First-principles data

BaTiP2 (space group P4/nmm)
functional: DFT-r2SCAN
density ρ: 4.00 g/cm3
energy above the convex hull of competing phases: 23 meV per atom
atomization energy per atom: 4.63 eV per atom
total density of states (TDOS) at EF: 0.07 per eV per atom

Nb4SiC2 (space group Cmcm, orthorhombic)
functional: DFT-r2SCAN
density ρ: 7.37 g/cm3
energy above the convex hull of competing phases: 53 meV per atom
atomization energy per atom: 7.18 eV per atom
total density of states (TDOS) at EF: 0.36 per eV per atom

W3TeF16 (space group P1, triclinic), without spin polarization
functional: r²SCAN+rVV10
density ρ: 5.15 g/cm3
atomization energy per atom: 4.74 eV per atom

Sc3Sb2Se (space group Immm)
functional: r²SCAN+rVV10
density ρ: 5.39 g/cm3
energy above the convex hull of competing phases: 17 meV per atom
atomization energy per atom: 4.86 eV per atom
total density of states (TDOS) at EF: 0.36 per eV per atom

lead oxide PbO2 (space group R-3m, rhombohedral)
functional: DFT-r2SCAN
density ρ: 9.75 g/cm3
atomization energy per atom: 3.69 eV per atom
total density of states (TDOS) at EF: 0.009 per eV per atom
lab value: PbO2 (P42/mnm): density 9.38 g/cm³ (298 K), cohesive energy 970.7 kJ/mol (standard enthalpy of atomisation at 298 K)

PtSc2ThBaGeN (space group P4/nmm, tetragonal)
functional: DFT-r2SCAN
density ρ: 7.78 g/cm3
atomization energy per atom: 5.62 eV per atom
total density of states (TDOS) at EF: 0.392 per eV per atom

CaGeO3 garnet
functional: DFT-r2SCAN
density ρ: 4.41 g/cm3
energy above the convex hull of competing phases: -9 meV per atom
atomization energy per atom: 5.43 eV per atom
lab value: density 4.44 g/cm³ (garnet)

K3IrO5 (space group Immm)
functional: DFT-r2SCAN
density ρ: 4.51 g/cm3
energy above the convex hull of competing phases: 55 meV per atom
atomization energy per atom: 3.92 eV per atom

ordered Zr1.5Ti1.5Mo2Te1.5Se3.5S5 (space group P3, trigonal)
functional: r²SCAN+rVV10
density ρ: 5.02 g/cm3
energy above the convex hull of competing phases: 22 meV per atom
atomization energy per atom: 5.00 eV per atom
total density of states (TDOS) at EF: 0.12 per eV per atom

BeB12H12 (space group C2/c)
functional: DFT-r2SCAN
density ρ: 1.03 g/cm3
energy above the convex hull of competing phases: -101 meV per atom
atomization energy per atom: 4.46 eV per atom

NbRh3Pd2 intermetallic (space group R3m, rhombohedral)
functional: DFT-r2SCAN
density ρ: 11.63 g/cm3
energy above the convex hull of competing phases: 34 meV per atom
atomization energy per atom: 5.53 eV per atom
total density of states (TDOS) at EF: 0.78 per eV per atom

hafnium platinum silicide HfPt5Si (space group P4/mmm, tetragonal)
functional: DFT-r2SCAN
density ρ: 17.60 g/cm3
energy above the convex hull of competing phases: 183 meV per atom
atomization energy per atom: 6.49 eV per atom
total density of states (TDOS) at EF: 0.17 per eV per atom

Li7BaCo10Al12 intermetallic (space group Amm2, orthorhombic)
functional: DFT-r2SCAN
density ρ: 4.00 g/cm3
atomization energy per atom: 3.80 eV per atom
total density of states (TDOS) at EF: 0.349 per eV per atom

silver bismuth oxide Ag2BiO4 (space group I41/a, tetragonal)
functional: DFT-HSE06
density ρ: 8.75 g/cm3
energy above the convex hull of competing phases: 182 meV per atom

Cs4Sn4Ge5 (space group I4mm)
functional: r²SCAN+rVV10
density ρ: 4.38 g/cm3
energy above the convex hull of competing phases: 29 meV per atom
atomization energy per atom: 3.11 eV per atom

alpha-NaOH
functional: r²SCAN+rVV10
density ρ: 2.17 g/cm3
energy above the convex hull of competing phases: 12 meV per atom
atomization energy per atom: 3.56 eV per atom
lab value: density 2.03 g/cm³, cohesive energy 999.75 kJ/mol (298 K)